Calculated properties

Task: estimate the DFT (LDA) result for tetragonal ordered Rb₀.₅Na₀.₅F (110) (P4/mmm) (film 7.9 angstroms in thickness).
Answer: computed Eg (direct) 4.542 eV

Q: What does PBE+D3(BJ) give for the (11-20) surface of Cd3Hg2S3Se2 (R3m) (6.4 Å film)?
A: The computed Eg (direct) is 1.322 eV.

Q: What does GLLB-SC give for trigonal TiPbCl₃I₃ (P3)?
A: The computed Eg (direct) is 2.138 eV.

Q: What does RPBE+D3+SOC give for InGaAlP3 (P3m1)?
A: The computed Eg (direct) is 1.108 eV.

Q: What does PBE0@PBE give for monoclinic Sn₂ZrS₃Se₃ (Cm)?
A: The computed Eg (direct) is 2.138 eV.

Task: estimate the HSE06@PBE result for delta-zinc chloride (100) (film 12.8 angstroms in thickness).
Answer: computed Eg (direct) 4.729 eV

Task: estimate the DFT (LDA) result for hexagonal ordered Sn₀.₅Ge₀.₅ (101̄0) (P6₃mc) (hydrogen-terminated film, 11.1 Å thick).
Answer: computed Eg (direct) 0.470 eV

Q: What does RPBE give for a free-standing 2D crystal of monoclinic In₆Se₅S (Cm) (N = 2 layers)?
A: The computed Eg (direct) is 1.240 eV.